r2SCAN with a full core hole predicts that an O atom (of a hydroxyl; neighbours Zn at 2.00 Å (which has 5 O), Zn at 2.07 Å (4 O), In at 2.16 Å (6 O); H at 0.994 Å; 0.99 Å from the defect) at interstitial H (charge +1; as a hydroxyl; nearest metals Zn at 2.3 Å, Zn at 2.4 Å, Zn at 2.5 Å, In at 2.5 Å and In at 2.7 Å) in amorphous InGaZnO4 (remark: such values missed their lab check; a learned potential made the glass) has an O K-edge absorption onset shift relative to the same atom without the defect of 2.18 eV and a ΔE_centroid (O K-edge XAS, relative to the same atom without the defect) of 1.10 eV.
r2SCAN with half a core hole gives an O atom (neighbours Ga at 1.89 Å (which has 5 O), Ga at 2.05 Å (5 O), Ga at 2.07 Å (4 O), Ga at 2.16 Å (5 O); 3.45 Å from the defect) at an O vacancy (charge +2; the missing O was bonded to 3 Ga; nearest metals Ga at 2.4 Å, Ga at 2.5 Å, Ga at 2.6 Å, Ga at 3.5 Å and Ga at 3.5 Å) in amorphous Ga2O3 (remark: such values missed their lab check; a learned potential made the glass; includes a lasting rearrangement of the glass) an O K-edge absorption onset shift relative to the same atom without the defect of -0.18 eV and a ΔE_centroid (O K-edge XAS, relative to the same atom without the defect) of -0.16 eV.
r2SCAN with a full core hole predicts that the O atom (of those within 4 Å) whose 1s level changes most at an O vacancy (charge 0) in amorphous multicomponent oxide with In, Ga and Zn cations in a mole ratio of 3:1:1 (remark: such values missed their lab check; a learned potential made the glass; some sites may ionize in a larger cell; some sites include a lasting rearrangement of the glass) has a chemical shift of the O K-edge NEXAFS onset from the same atom's defect-free value, mean across 16 sites of -0.28 eV, a lowest value over 16 sites of the oxygen K-edge X-ray absorption onset shift, referenced to the same atom without the defect of -0.79 eV, a displacement of the oxygen K-edge absorption threshold energy from the same atom's defect-free value, maximum over 16 sites of -0.02 eV, a SD (1σ) of the shift in O K-edge XANES onset energy over 16 sites of 0.24 eV, a shift of the onset of the O K-edge absorption (relative to the same atom without the defect, mean over the 3 sites where it's bonded to 3 In) of -0.39 eV and an avg. O K-edge XAS ΔE_onset (3 sites bonded to 3 In + 1 Ga, ref. same atom without defect) of -0.46 eV.
r2SCAN with a full core hole gives an O atom (of a hydroxyl; neighbours Zn at 1.97 Å (which has 4 O), Zn at 2.07 Å (4 O), Zn at 2.15 Å (4 O); H at 1.006 Å; 1.01 Å from the defect) at interstitial H (charge +1; as a hydroxyl; nearest metals Zn at 2.4 Å, Zn at 2.5 Å, Zn at 2.6 Å, In at 2.7 Å and Zn at 2.8 Å) in indium zinc oxide (amorphous, 1 In per 3 Zn) (remark: such values missed their lab check; a learned potential made the glass; includes a lasting rearrangement of the glass) an O K-edge absorption onset shift relative to the same atom without the defect of 1.74 eV and a ΔE_centroid (O K-edge XAS, relative to the same atom without the defect) of 0.81 eV.
r2SCAN with half a core hole gives an O atom (neighbours Ga at 1.84 Å (which has 4 O), Ga at 1.89 Å (4 O), In at 2.17 Å (5 O); 2.66 Å from the defect) at an O vacancy (charge 0; the missing O was bonded to 3 Ga; nearest metals Ga at 1.6 Å, Ga at 1.6 Å, Ga at 2.4 Å, Ga at 3.2 Å and Zn at 3.4 Å) in amorphous In-Ga-Zn oxide (In:Ga:Zn = 1:2:1) (remark: such values missed their lab check; a learned potential made the glass) an O K-edge absorption onset shift relative to the same atom without the defect of -0.17 eV and a ΔE_centroid (O K-edge XAS, relative to the same atom without the defect) of 0.01 eV.
LAK with a full core hole on r2SCAN geometries gives an O atom (neighbours Zn at 2.01 Å (which has 4 O), In at 2.07 Å (4 O), In at 2.20 Å (6 O); 2.69 Å from the defect) at an O vacancy (charge +2; the missing O was bonded to 2 In and 2 Zn; nearest metals Zn at 2.1 Å, In at 2.3 Å, In at 2.5 Å, Zn at 3.0 Å and Zn at 3.1 Å) in amorphous In-Zn oxide (In:Zn = 1:1) (remark: such values missed their lab check; a learned potential made the glass) an O K-edge absorption onset shift relative to the same atom without the defect of -0.30 eV and a ΔE_centroid (O K-edge XAS, relative to the same atom without the defect) of -0.54 eV.
r2SCAN with a full core hole predicts that an O atom (of a hydroxyl; neighbours Zn at 2.03 Å (which has 5 O), In at 2.11 Å (6 O), Zn at 2.23 Å (6 O); H at 0.967 Å; 0.97 Å from the defect) at interstitial H (charge +1; as a hydroxyl; nearest metals Zn at 2.4 Å, In at 2.4 Å, Zn at 2.5 Å, Zn at 2.7 Å and Zn at 2.7 Å) in amorphous In-Ga-Zn oxide (In:Ga:Zn = 1:3:2) (remark: such values missed their lab check; a learned potential made the glass) has an O K-edge absorption onset shift relative to the same atom without the defect of 1.53 eV and a ΔE_centroid (O K-edge XAS, relative to the same atom without the defect) of 0.82 eV.
r2SCAN with a full core hole gives a hydroxyl's O at interstitial H (charge +1) in amorphous multicomponent oxide with In, Ga and Zn cations in a mole ratio of 4:1:1 (remark: such values missed their lab check; a learned potential made the glass; some sites aren't minima in HSE06; some sites include a lasting rearrangement of the glass) a shift of the onset of the O K-edge absorption (relative to the same atom without the defect, mean over the 3 sites where it's bonded to 2 In) of 1.96 eV, an avg. O K-edge XAS ΔE_onset (5 sites bonded to 2 In + 1 Zn, ref. same atom without defect) of 1.74 eV, a shift of the onset of the O K-edge absorption (relative to the same atom without the defect, mean over the 5 sites where it's bonded to 3 In) of 2.12 eV, an O K-edge absorption centroid shift relative to the same atom without the defect, averaged over 16 sites of 1.03 eV, an O K-edge XAS center-of-mass shift relative to the same atom with no defect (bottom of the range over 16 sites) of 0.72 eV and a ΔE_centroid (O K-edge XAS, same atom with defect minus without, max over 16 sites) of 1.31 eV.